Computed values

trigonal Mn4NiCu5 [P3m1, #156]
functional: r²SCAN
remark: not the ground state
DOS near EF (about ±0.2 eV): 0.564 states/eV per atom
spin polarisation near the Fermi level: -40.07 %
maximum atom-resolved spin moment: 3.824 Bohr magnetons

hexagonal CaLaGdCu6 [P6/mmm, #191]
functional: GGA-PBEsol
lattice constant a: 7.313 angstrom
c: 7.311 angstrom
density: 7.038 g/cm3
mean nearest-neighbour (NN) spacing: 2.631 angstrom

tetragonal NbRu [P4/nmm, #129]
functional: HSE
DOS near EF (about ±0.2 eV): 0.513 states/eV per atom

cubic Nb6GaPt [Pm-3, #200]
functional: r²SCAN
DOS near EF (about ±0.2 eV): 1.411 states/eV per atom

Al7N2P5 [I-4m2]
functional: r²SCAN
average volume per atom: 17.0 A^3/atom

orthorhombic Pt4In3Sn [Fmmm, #69], using the Pt4In3Ga cell parameters
functional: PET-OMAD-S (machine-learned potential)
Poisson's ratio (Voigt–Reuss–Hill average): 0.416
longitudinal wave speed cL in a polycrystal: 3.907 km/s
polycrystalline transverse sound velocity: 1.479 km/s
Debye temperature derived from elastic moduli: 195.0 K

triclinic C10H12As2 [P-1, #2]
functional: rVV10
bulk modulus B0: 11 GPa

tetragonal MnAgIn2Te4 [I-42m, #121], +3% (001) biaxial strain, out-of-plane dimension fixed
functional: GGA-PBEsol
DOS near EF (about ±0.2 eV): 0.382 states/eV per atom
spin polarisation near the Fermi level: -66.47 %
maximum atom-resolved spin moment: 4.074 Bohr magnetons
elastic strain energy: 14.09 meV per atom
avg. in-plane stress (+ = tension): 2.131 GPa

monoclinic Pt5Pd7 [Cm, #8]
functional: EAM (force field)
arithmetic mean of the Voigt and Reuss shear moduli: 62.52 GPa
Young's modulus (Voigt–Reuss–Hill average): 173.3 GPa
Poisson's ratio (Voigt–Reuss–Hill average): 0.386
longitudinal wave speed cL in a polycrystal: 4.565 km/s
polycrystalline transverse sound velocity: 1.966 km/s
Debye temperature derived from elastic moduli: 269.9 K

CO2 [Pbcn], -1.5% biaxial strain in the (100) plane
functional: rVV10
me*: 0.71 m₀

ramsdellite-type titania, +2% (100) biaxial strain, out-of-plane dimension fixed
functional: GGA-PBEsol
elastic strain energy: 7.011 meV per atom
avg. in-plane stress (+ = tension): 4.928 GPa

trigonal germanium carbide [P3m1, #156], (0001) plane strained biaxially by -3%
functional: GFN1-xTB (tight binding)
remark: doubtful: it relaxed to a cell whose proportions differ from the given one's by over 8%
DOS near EF (about ±0.2 eV): 0.202 states/eV per atom
elastic strain energy: 29.49 meV per atom
avg. in-plane stress (+ = tension): -12.62 GPa